First-principles data

the scandium indium bismuth sulfide Sc₆InBi₂S₃ (C2/m, #12) (fixed Sc₆InGa₂S₃ cell) was studied in MACE-MPA-0 (machine-learned potential) (remark: without LO-TO splitting), where its highest Γ-point phonon frequency equals 358 cm⁻¹. Within PET-OMat-S (machine-learned potential), ordered Zr₀.₅Ti₀.₅Zn₂ (F-43m, #216) (under biaxial strain of +2.25% in the (001) plane) (remark: without LO-TO splitting) is found to have a highest Γ-point phonon frequency of 274 cm⁻¹.